Simulation summary

| formula | symmetry | case | method | remark | result |
|---|---|---|---|---|---|
| intermetallic UPtIn | No. 189 | - | PET-OMat-S (machine-learned potential) | doubtful: it relaxed to a cell whose proportions differ from the given one's by over 8% | average volume per atom 22.0 Å^3/atom |
| NaMnSi2O6 | C2/c | neutral Na vacancy, 40-atom cell | DFT (r2SCAN) | - | net magnetic moment of the simulation cell (spin only) 15 Bohr magnetons; maximum spin magnetic moment on a single atom 3.448 Bohr magnetons |
| pyrite-type palladium pernitride | - | F_N, 1/32 substitution | DFT (PBEsol) | doubtful: the moment doesn't fit the electron count, so bands are partly filled on this k-mesh | calculated energy gap between occupied and unoccupied states 0.000 eV |
| ordered Hf0.5Ti0.5NbO4 | No. 6 | V_Nb× (site 2 of 2), 24-atom supercell, elemental reference states | SOGGA | doubtful: it includes the strain energy of another functional's geometry | formation energy E_f 4.94 eV |
| gadolinium tin oxide (GdSnO) | No. 129 | - | r²SCAN+SOC | doubtful | density of states within about 0.4 eV of the Fermi energy 0.213 states/eV per atom |
| titanium antimonide (Ti3Sb) | No. 140 | (101) face, 7.0 Å thick | DFT (LDA) | doubtful: it includes the strain energy of another functional's geometry | γ_surf 1.89 J/m^2 |
| CuS2C2O6F6 | No. 2 | 2D sheet, layer count 1 | HSE06+D3(BJ) | - | magnetic moment 0.06 μ_B/atom |
| intermetallic Fe6Co4PtNi | No. 38 | Al_Co (next to 5 Co, 8 Fe and 1 Ni), 1/12 substitution | DFT (PBEsol) | - | density of states within about 0.4 eV of the Fermi energy 0.992 states/eV per atom; spin polarization near the Fermi level -45.65 %; net magnetic moment of the simulation cell (spin only) 66.84 Bohr magnetons; maximum spin magnetic moment on a single atom 2.695 Bohr magnetons |
| InSn5Ge6Si4 | No. 1 | closely spaced dopants | CHGNet 0.3.0 (machine-learned potential) | doubtful: it relaxed to a cell whose proportions differ from the given one's by over 8% | pair interaction energy (negative = attractive) 0.135 eV |
| (110) Tl2TeCl2Br4 surface | No. 12 | 11.9 Å thick | r²SCAN+rVV10 | - | calculated energy band gap 2.43 eV |
| calcium iron nitride (Ca3FeN3) | No. 63 | (001) face, 12.4 Å thick | DFT (r2SCAN) | - | mean nearest-neighbour distance 2.037 Å; slab thickness between the outermost nuclei 10.01 Å; minimum atomic pair distance r_min 1.758 Å |
| Heusler TiFe2Ga | - | - | PBEsol+SOC | - | density of states within about 0.2 eV of the Fermi energy 0.909 states/eV per atom; maximum spin magnetic moment on a single atom 0.665 Bohr magnetons; magnitude of the largest atomic orbital magnetic moment 0.042 Bohr magnetons |